Simulation summary

Crystal & Symmetry & Theory & Surface energy of the lowest termination of the easiest face [J/m²] & Work function of the lowest termination of the easiest face [eV] \\
\hline
Ac$_{3}$AsS$_{2}$ & I4/mmm, tetragonal & r2SCAN meta-GGA & 0.57 & 1.64 \\
CsSc$_{4}$Se$_{6}$ & Pmm2, orthorhombic & r2SCAN meta-GGA & 0.19 & 0.80 \\